Calculated properties

MoOsLiO6 in No. 102
functional: r2SCAN
formation energy: -1.74 eV per atom